DFT results

## ordered Sn0.25Ge0.25Si0.5O2 in Cmmm
DFT-PBEsol results
conduction-band effective mass: 0.28 mₑ

## Sc3C2Br in P-3m1, on the lattice of Sc3C2Cl
WC results
conduction-band effective mass: 0.28 mₑ

## MnS in Cmc21
DFT (LDA) results
remark: doubtful
conduction-band effective mass: 1.20 mₑ

## KTaO3 in Pm-3m, -3.6% biaxial strain in the (001) plane, other dimensions held
DFT-PBEsol results
conduction-band effective mass: 0.37 mₑ
observed: unstrained KTaO3 (perovskite, Pm-3m): electron mass 0.69 m_e

## TiSnS4 in P-3m1, +2.4% biaxial strain in the (0001) plane
optB86b-vdW results
conduction-band effective mass: 0.79 mₑ

## ordered SnS0.5Se0.25Te0.25 in Pm, -1% biaxial strain in the (100) plane
DFT (LDA) results
conduction-band effective mass: 0.23 mₑ

## Ba2HfZrO6 in P4/mmm, at 1.5 GPa
DFT-PBEsol results
conduction-band effective mass: 0.48 mₑ

## Y2O3 in R-3c
DFT-PBEsol results
conduction-band effective mass: 0.48 mₑ

## Li2TaNbO6 in C2, +1% uniaxial strain along [001]
DFT-PBE results
conduction-band effective mass: 2.10 mₑ

## ordered Mg0.6Zn0.4S in Immm, -3% uniaxial strain along [010], other dimensions held
DFT-PBE results
conduction-band effective mass: 0.29 mₑ

## Cd3Mg4O7 in Imm2, +0.5% uniaxial strain along [010]
mBJ results
conduction-band effective mass: 0.41 mₑ

## SiWO5 in I4mm, at 6 GPa
PBE+D3(BJ)+SOC results
remark: doubtful
conduction-band effective mass: 1.02 mₑ

## MnSbO3 in C2/c, spins ferromagnetic
PBEsol+U results
remark: doubtful: the gap is so narrow that the bands may be inverted
conduction-band effective mass: 0.84 mₑ

## ZrPtS2Se2, isolated sheet, +3% uniaxial strain along a shortest lattice vector
WC results
conduction-band effective mass: 0.41 mₑ

## SnHfO3 in Pm-3m, at 3 GPa
DFT-PBEsol results
conduction-band effective mass: 0.24 mₑ

## Sc2In2Al3N7 in R3m, -3% biaxial strain in the (0001) plane
DFT-r2SCAN results
conduction-band effective mass: 0.55 mₑ

## K5LiS6 in Amm2
DFT-r2SCAN results
remark: doubtful: the result may have an error that comes from the set-up or the analysis
conduction-band effective mass: 0.56 mₑ

## LaYAl2O6 in P-3m1
DFT-PBEsol results
conduction-band effective mass: 0.39 mₑ

## Al3B4N7 in Cm, at 6 GPa
rVV10 results
conduction-band effective mass: 0.58 mₑ

## InGaAlN3 in P3m1, -0.75% biaxial strain in the (0001) plane
DFT (LDA) results
conduction-band effective mass: 0.13 mₑ

## gamma-SnF2, +4.5% uniaxial strain along [001], other dimensions held
DFT-PBEsol results
conduction-band effective mass: 0.66 mₑ

## In3P2As in P63mc
DFT (LDA) results
remark: doubtful: the gap is so narrow that the bands may be inverted
conduction-band effective mass: 0.02 mₑ

## ordered Ge2.5Si0.5N4 in I-4
DFT-PBEsol results
conduction-band effective mass: 0.26 mₑ

## Mo4SeTe7 in P3m1, +1% uniaxial strain along [1-100]
rev-vdW-DF2 results
conduction-band effective mass: 0.81 mₑ